DFT results

Q: What does RPBE//rev-vdW-DF2 give for HCHO(ads) → HCO(ads) + H(ads) on MeCp-covered Rh(111) (1.9 MeCp/nm²) (surface cell area 1.57 nm²)?
A: The energy barrier for the surface reaction from the adsorbed initial state is 0.18 eV and the reverse barrier referenced to the products adsorbed separately is 0.53 eV.

Q: What does r2SCAN+rVV10//rev-vdW-DF2 give for the reaction Ni(CH₂CHCH₂)₂* → Ni(CH₂CHCH₂)* + CH₂CHCH₂* on the Ni/Si termination of NiSi(111) precovered by I at 5.2 per nm² (surface cell area 1.16 nm²) (remark: the same calculation in rev-vdW-DF2 missed its lab check on clean surfaces' barriers; the layer rearranges into a higher form than its reference, and a lower one may exist; the saddle has no imaginary mode on a rigid slab; the surface itself rearranges)?
A: The energy barrier for the surface reaction from the adsorbed initial state is 0.27 eV.